Calculated properties

Crystal & Symmetry & Case & Method & Remark & Result \\
\hline
CoTiSi & P$\bar{6}$2m & Cd substitutional on Co, 1 in 9 & PBEsol & - & substitutional energy 2.26 eV \\
NbTaAs$_2$Se$_2$ & C2/c & - & r2SCAN+SOC & - & near-Fermi-level density of states (DOS, window half-width ≈ 0.4 eV) 0.519 states/eV per atom \\
high-pressure clinoenstatite (MgSiO3) & C2/c & Nb substituting for Si, 1 in 8 & LDA & doubtful: it includes the strain energy of another functional's geometry & substitutional energy 3.03 eV \\
ZnRh$_2$La$_2$ & C2/c & - & PBEsol+DMFT & - & largest local d moment surviving at long times in the paramagnet 0.031 Bohr magnetons; maximum equal-time d-shell moment 1.167 Bohr magnetons; mass enhancement m*/m 1.039 \\
ZrHf$_3$O & P1 & neutral native O interstitial, 30-atom cell & r²SCAN & - & near-Fermi-level density of states (DOS, window half-width ≈ 0.4 eV) 0.521 states/eV per atom \\
InSb$_3$SeTe$_5$ & R3m & neutral Se-on-Te antisite (site 4 of 5), 40-atom cell & rVV10 & - & near-Fermi-level density of states (DOS, window half-width ≈ 0.4 eV) 0.221 states/eV per atom \\
orthorhombic platinum silicide & - & Mg substitutional on Pt, 1 in 16 & PBEsol & - & near-Fermi-level density of states (DOS, window half-width ≈ 0.4 eV) 0.262 states/eV per atom \\
Zn$_3$CdSTe$_3$ & Pmm2 & neutral S-on-Te antisite (next to 1 Cd and 3 Zn), 32-atom cell & HSE06 & - & theoretical largest energy gap near the Fermi level 1.447 eV; theoretical HOMO-LUMO energy gap ΔE$_{HL}$ 1.447 eV \\
Sn$_2$Ti & Fddd & (010) facet, 4.8 Å film & GAM & - & vacuum work function 3.67 eV \\
Pt$_5$S$_4$Se$_5$Te & P3m1 & neutral Pt vacancy (site 2 of 5), 45-atom cell, from the pure elements & r²SCAN & doubtful: it includes the strain energy of another functional's geometry & formation enthalpy 3.61 eV \\
Zn$_3$SSe$_2$ & Cm & neutral Se vacancy (site 4 of 4), 36-atom cell, from the pure elements & r2SCAN+D3(BJ) & - & formation enthalpy 3.79 eV \\
SnCdPb$_2$Se$_4$ & R3m & (11$\bar{2}$0) facet, 8.4 Å film & HSE06 & - & specific surface energy 0.16 J/m2 \\
RuCs$_4$O$_4$ & C2/m & - & r2SCAN+rVV10 & - & magnetic moment 0.22 Bohr magnetons per atom \\
Be2Zn5Hg3Te10 & Pm & - & HSE06 & doubtful: it includes the strain energy of another functional's geometry & ΔE$_{mix}$ vs. R3m BeZn$_4$Te$_5$ and R3m BeHg$_4$Te$_5$ 3.786 meV/atom \\
CaZnGe & P63/mmc & - & HSE06 & - & near-Fermi-level density of states (DOS, window half-width ≈ 0.4 eV) 0.147 states/eV per atom \\
Al3As2Sb & P1 & - & PBEsol & - & theoretical largest energy gap near the Fermi level 0.930 eV; theoretical HOMO-LUMO energy gap ΔE$_{HL}$ 0.930 eV \\
NdO$_2$ (neodymium dioxide) & C2/m & (010) facet, 8.0 Å film & r²SCAN & - & largest local spin magnetic moment μ$_{spin}$ 2.882 Bohr magnetons \\
shandite-type In$_2$Ni$_3$Se$_2$ & - & S substitutional on Se, 1 in 8 & MACE-MPA-0 (machine-learned potential) & - & substitutional energy -0.33 eV \\
AgYSe$_2$ & P$\bar{4}$2$_1$m & (100) facet, 6.6 Å film & r2SCAN+rVV10 & doubtful: it includes the strain energy of another functional's geometry & specific surface energy 0.66 J/m2 \\
RhCo$_2$PdO$_6$ & R3 & - & PBEsol & doubtful & atomic volume 9.5 A^3/atom \\
Al$_2$Ru$_5$Ta$_2$Ti & P4/mmm & (110) facet, 8.7 Å film & HSE06 & doubtful: it includes the strain energy of another functional's geometry & specific surface energy 2.75 J/m2 \\
ZrSe$_2$I$_2$ & C2/m & atomically thin sheet, 4 layers & HSE06+D3 & - & theoretical direct gap E$_g$,dir 2.055 eV \\
Ga$_8$As$_3$PSb$_4$ & R$\bar{3}$m & - & r²SCAN & - & near-Fermi-level density of states (DOS, window half-width ≈ 0.4 eV) 0.410 states/eV per atom; ΔE$_{mix}$ vs. C2/m Ga$_2$PSb and C2/m Ga$_2$AsSb 3.128 meV/atom \\
MoW$_2$Ta & F$\bar{4}$3m & - & r2SCAN+D3(BJ)+SOC & - & near-Fermi-level density of states (DOS, window half-width ≈ 0.4 eV) 0.417 states/eV per atom \\